Simulation summary

crystal	symmetry	method	refractive index at long wavelengths	electronic permittivity	refractive index at 589 nm	birefringence at long wavelengths	birefringence at 589 nm	onset of direct absorption at 1 per μm [eV]
CsCmTe₂	No. 166	r2SCAN+rVV10 shifted to the HSE06 gap	2.52	6.35	2.92	0.159	0.488	2.16